Computed values

| Compound | Space group | Case | Functional | Remark | Result |
|---|---|---|---|---|---|
| ZnTl3AsSe4 | P1, no. 1 | +0.5% biaxial strain in the (001) plane | HSE06 hybrid DFT | - | maximum first-shell Tl–neighbour separation r_max 2.719 Å; εzz (z normal to the (001) plane) -0.320 % |
| Tl2SnF2Cl4 | C2/m, no. 12 | -1% biaxial strain in the (001) plane | r2SCAN+rVV10 | - | maximum first-shell Tl–neighbour separation r_max 2.924 Å; εzz (z normal to the (001) plane) 1.099 % |
| ordered TlBr0.8I0.2 | C2/m, no. 12 | +3% biaxial strain in the (001) plane | r2SCAN meta-GGA | - | maximum first-shell Tl–neighbour separation r_max 3.543 Å; εzz (z normal to the (001) plane) -3.875 % |
| TlFeSe2 | C2/m, no. 12 | -2% uniaxial strain along [010] | r2SCAN meta-GGA | not the ground state; doubtful | maximum first-shell Tl–neighbour separation r_max 3.426 Å; mean strain normal to the load axis 0.655 % |